First-principles data

| Crystal | Symmetry | Case | Method | Remark | Result |
|---|---|---|---|---|---|
| 4-cation-layer unsupported (101) slab of anatase TiO₂ (space group I41/amd) | - | cell: 2×1, cell area: 39 Å², NH₃ uptake: 1 per face per cell | r2SCAN+rVV10 | the same calculation in HSE06 missed its lab check; sensitive to the arrangement of H; the k-mesh can miss a band edge | IE from the bulk valence band edge (higher-E_vac face) 5.78 eV; depth of the bulk valence band maximum below the lower of the two surface vacuum levels 5.75 eV |
| Al(N(CH₃)₂)2 + TiCl₄ → Al(N(CH₃)₂)2Cl + TiCl₃ (all species adsorbed, γ-TiAl(110), Al termination) | - | - | harmonic transition-state theory on RPBE//rev-vdW-DF2 | may include the slab's own magnetism; the program warned about an electronic state; close to its periodic image, so may depend on the cell's size; a lower minimum lies just before the saddle | log10 of the site-normalized forward rate constant in s⁻¹ at unit coverages, 200 °C 7.1; log10 of the site-normalized forward rate constant in s⁻¹ at unit coverages, 300 °C 8.1; log10 of the site-normalized forward rate constant in s⁻¹ at unit coverages, 400 °C 8.9 |
| freestanding corundum-type Al₂O₃ (α phase, R-3c) nanosheet with (11-20) faces and a thickness of 3 cation layers | - | indexed with a = 4.8 Å, b = 4.8 Å, c = 13.0 Å, no adsorbates | r2SCAN+rVV10 | not checked against measurements; it may have no barrier to the lower form; only metastable; the k-mesh can miss a band edge | ionization energy averaged over both surfaces 7.23 eV; mean of the top- and bottom-surface EAs 3.32 eV; theoretical energy gap (counting any surface states) 3.91 eV |
| amorphous In-Zn oxide (In:Zn = 1:1) | - | O atom (neighbours Zn at 2.04 Å (which has 4 O), In at 2.21 Å (5 O), In at 2.26 Å (5 O), In at 2.34 Å (6 O); 3.02 Å from the defect) at an O vacancy (charge +1; the missing O was bonded to 2 In and 3 Zn; nearest metals Zn at 1.9 Å, In at 2.2 Å, Zn at 2.4 Å, Zn at 2.6 Å and In at 2.6 Å) | r2SCAN | not checked against measurements; a learned potential made the glass; it may ionize in a larger cell; this form is never the stable one in HSE06 | Fermi contact coupling A_iso of ¹⁷O -47.5 MHz; smallest-magnitude principal component of the oxygen-17 hyperfine interaction -39.1 MHz; principal value of A(¹⁷O) with the second-largest magnitude -39.3 MHz; ¹⁷O hyperfine coupling Azz (largest-magnitude principal value) -64.0 MHz |
| amorphous In-Ga-Zn oxide (In:Ga:Zn = 10:1:1) | - | O atom (bonded to 4 In; to 3 In without the defect; 2.52 Å from the defect) at interstitial H (charge -1; as H on metal; nearest metals In at 1.8 Å, In at 1.9 Å, Ga at 3.1 Å, Ga at 3.3 Å and In at 3.3 Å) | HSE06 on r2SCAN geometries | such values missed their lab check; a learned potential made the glass; usually not the lowest form at this charge; includes a lasting rearrangement of the glass | C_Q(¹⁷O) 3.31 MHz |
| rutile GeO2 | P42/mnm | interstitial As | r2SCAN | the guest may have taken a host atom's site | d_min(As–O), q = +5 1.76 Å |
| carbon-depositing step CCHCHC(C)CHC* → CCHCHCCHC* + C* on the (0001) face of ruthenium | - | - | rev-vdW-DF2 | not checked against measurements | ΔEr (each adsorbed species calculated separately) -0.17 eV |
| TiN (100) (bare starting surface, added oxygen coverage 2.8 nm⁻²) | - | recoil ejection of TiO from the surface, TiO recoiling as a unit along the outward normal, bound to the surface by 5 Ti–N bonds, its Ti initially 1.65 Å below the uppermost atom, 0.71 nm² supercell at 0 K | r2SCAN molecular dynamics | not checked against measurements; the threshold for a recoil of one of its atoms alone could be quite different | energy threshold for recoil-induced ejection (E_thr) 7.29 eV; threshold recoil energy divided by the unrelaxed removal energy 0.98 |